Calculated properties

Calculations on amorphous In79Ga16Si5 oxide with r2SCAN+rVV10 (remark: a learned potential made the glass) yield a density ρ of 6.429 g cm⁻³, an elastic modulus (E) of 110 GPa, an average cation coordination of 5.42, an avg. bond length of 2.101 Å and a ΔE_form of -1.88 eV atom⁻¹.
Calculations on amorphous Si-Al-O-N (cation ratio Si:Al = 82:18, N/(N+O) = 0.42) with r2SCAN+rVV10 (remark: a learned potential made the glass) yield a density ρ of 2.706 g cm⁻³, an elastic modulus (E) of 144 GPa, an average cation coordination of 4.00, an avg. bond length of 1.707 Å and a ΔE_form of -2.11 eV atom⁻¹.
With r2SCAN, we obtain for amorphous Fe–Co–B (52 at.% Fe, 13 at.% Co and 35 at.% B) (remark: a learned potential made the glass) a density ρ of 7.178 g cm⁻³, a mean coordination number ⟨r⟩ of 11.8, an avg. bond length of 2.372 Å and a ΔE_form of -0.0413 eV atom⁻¹.
With r2SCAN+rVV10, we obtain for amorphous SiCaZrOx (Si:Ca:Zr = 55:28:17) (remark: a learned potential made the glass) a density ρ of 3.101 g cm⁻³, an elastic modulus (E) of 74.8 GPa, an average cation coordination of 4.94, an avg. bond length of 2.005 Å and a ΔE_form of -3.22 eV atom⁻¹.
Calculations on amorphous Sb–Te–Se (13 at.% Sb, 39 at.% Te and 48 at.% Se) with r2SCAN+rVV10 (remark: a learned potential made the glass) yield a density ρ of 5.269 g cm⁻³, an elastic modulus (E) of 18.5 GPa, an avg. bond length of 2.655 Å and a ΔE_form of 0.0184 eV atom⁻¹.
Calculations on amorphous In-Ga-Zn-O (cation ratio In:Ga:Zn = 57:32:11) with r2SCAN+rVV10 (remark: a learned potential made the glass) yield a density ρ of 6.226 g cm⁻³, an elastic modulus (E) of 103 GPa, an average cation coordination of 5.05, an avg. bond length of 2.061 Å and a ΔE_form of -1.83 eV atom⁻¹.
With r2SCAN+rVV10, we obtain for amorphous Ti48Zr29Si23 oxide (remark: a learned potential made the glass) a density ρ of 3.862 g cm⁻³, an elastic modulus (E) of 97.6 GPa, an average cation coordination of 5.28, an avg. bond length of 1.931 Å and a ΔE_form of -3.29 eV atom⁻¹.
Calculations on amorphous silicon aluminum barium oxide (Al/(Si+Al+Ba) = 0.18, Ba/(Si+Al+Ba) = 0.05) with r2SCAN+rVV10 (remark: a learned potential made the glass) yield a density ρ of 2.465 g cm⁻³, an elastic modulus (E) of 64.2 GPa, an average cation coordination of 4.17, an avg. bond length of 1.750 Å and a ΔE_form of -3.01 eV atom⁻¹.